r2SCAN predicts that a Pb-on-Ag substitution (Pb_Ag) (next to 12 Ag) in rhombohedral Ag3Cu2 [R-3m] (1 in 21) has a density of states within about 0.4 eV of the Fermi energy of 0.279 states/eV per atom.
PBEsol gives a Sn-on-Ge substitution (Sn_Ge) in orthorhombic Ti2MoGe2Si4 [C222] (1 in 8) a density of states within about 0.4 eV of the Fermi energy of 0.335 states/eV per atom.
r2SCAN gives Mg substituting for Co in Co2HfSi2 [I4/mmm] (1 in 10) a density of states within about 0.4 eV of the Fermi energy of 0.492 states/eV per atom.
TM predicts that Sc3NiGa3Si2 [P31m] has a density of states within about 0.4 eV of the Fermi energy of 0.432 states/eV per atom.
HSE06+D3(BJ) gives monoclinic Nb2Te3Se3 [Pm] a density of states within about 0.4 eV of the Fermi energy of 0.272 states/eV per atom.
v2-sregTM predicts that hexagonal Ti4C2AsSe [P-6m2] has a density of states within about 0.4 eV of the Fermi energy of 0.466 states/eV per atom.
r²SCAN+D3(BJ)-ATM predicts that a neutral Ru vacancy in V2Ru [I4/mmm] (27-atom cell) has a density of states within about 0.4 eV of the Fermi energy of 0.800 states/eV per atom.
HSE06 gives tetragonal Ti2CrCo [P4/mmm] a density of states within about 0.4 eV of the Fermi energy of 0.632 states/eV per atom.
r²SCAN+SOC predicts that tetragonal SrCu2AsSb [P4/nmm] has a density of states within about 0.4 eV of the Fermi energy of 0.339 states/eV per atom.
optB88-vdW predicts that an Al-on-Si substitution (Al_Si) (site 3 of 4) in orthorhombic Pt3Ni3Ge2Si4 [Pmm2] (1 in 16) has a density of states within about 0.4 eV of the Fermi energy of 0.266 states/eV per atom.
GFN1-xTB (tight binding) predicts that a Pb-on-Nb substitution (Pb_Nb) (site 3 of 3) in hexagonal NbSe2 [P-6m2] (1 in 12) (remark: doubtful: it relaxed to a cell whose proportions differ from the given one's by over 8%) has a density of states within about 0.4 eV of the Fermi energy of 1.061 states/eV per atom.
r2SCAN predicts that Co3IrPt4Si4 [I-42m] has a density of states within about 0.4 eV of the Fermi energy of 0.725 states/eV per atom and a mixing enthalpy with respect to P4/nmm CoPtSi and P4/nmm IrPtSi of 5.466 meV atom⁻¹.
HSE06 predicts that a neutral Sc-on-Al antisite (Sc_Al) in trigonal Sc3AgAl3Ge2 [P31m] (27-atom cell) has a density of states within about 0.4 eV of the Fermi energy of 0.400 states/eV per atom.
r²SCAN+rVV10 predicts that Ti2TaNbAl10Hg2 [Pmm2] (far pair) has a density of states within about 0.4 eV of the Fermi energy of 0.461 states/eV per atom.
HISS predicts that Sr2Sc2Bi2S [I4/mmm] has a density of states within about 0.4 eV of the Fermi energy of 0.780 states/eV per atom.
rev-vdW-DF2 gives Nb3TaC3 [Cmcm] a density of states within about 0.4 eV of the Fermi energy of 0.462 states/eV per atom.
r2SCAN gives a neutral Bi vacancy (12-fold site) in La7Bi3N2 [I4/mmm] (24-atom cell) a density of states within about 0.4 eV of the Fermi energy of 0.861 states/eV per atom.
PBEsol gives an Y-on-Hf substitution (Y_Hf) (10-fold site) in monoclinic Hf2PtGa2 [C2/m] (1 in 12) a density of states within about 0.4 eV of the Fermi energy of 0.598 states/eV per atom.
r²SCAN+D3(BJ) gives orthorhombic SrPdZn [Pnma] a density of states within about 0.4 eV of the Fermi energy of 0.388 states/eV per atom.
PBEsol gives hexagonal MgRh6Si4 [P-6m2] a density of states within about 0.4 eV of the Fermi energy of 0.385 states/eV per atom.
HSE06 predicts that Hg substituting for In in LaZnIn [P63mc] (1 in 8) has a density of states within about 0.4 eV of the Fermi energy of 0.416 states/eV per atom.
LAK gives a neutral Rh vacancy (5-fold site) in CaRh2Ge2 [P4/nmm] (30-atom cell) a density of states within about 0.4 eV of the Fermi energy of 0.404 states/eV per atom.
optB86b-vdW predicts that neutral C at an interstitial site (C_i) in rhombohedral Cr3N2 [R-3c] (40-atom cell) (remark: doubtful: the average over energy may be far from the value at the Fermi level itself, and can even change the other way) has a density of states within about 0.4 eV of the Fermi energy of 0.972 states/eV per atom.
r²SCAN+SOC predicts that a neutral Y-on-Ca antisite (Y_Ca) in orthorhombic Ca2YAu3 [Cmmm] (24-atom cell) has a density of states within about 0.4 eV of the Fermi energy of 0.532 states/eV per atom.